DFT results

WC predicts that Cl at the O position in CaCu6O8 (Fm-3m) (1 of 32 replaced) (remark: doubtful: it includes the strain energy of another functional's geometry) has a substitution energy E_sub of 1.51 eV. rev-vdW-DF2 predicts that O at the Se position in tetradymite-type Bi2Te2Se (R-3m) (1 of 7 replaced) has a substitution energy E_sub of -0.44 eV.